Crystal, System, Method, Remark, Result
H interstitial in an amorphous In-Zn mixed oxide (In:Zn = 1:5 by moles of metal), "E_F − E_CBM = 0, Δμ = 0 with respect to ½H2", HISS, "a learned potential made the glass; the activation energy is too high, to judge by measurements", "standard deviation among samples of the sum E_f(most stable site) + long-range E_m, charge +1 0.11 eV"
P21/c monoclinic phase of Hf0.5Zr0.5O2 with Ge dopants occupying 18.8% of cation sites, "σ = 0, single SQS configuration, Hf13Zr13Ge6O64", r²SCAN+rVV10, not checked against measurements; the monoclinic phase is strongly distorted, "min(a_pc, b_pc, c_pc) 5.057 Å; middle pseudocubic lattice parameter 5.062 Å; max(a_pc, b_pc, c_pc) 5.356 Å"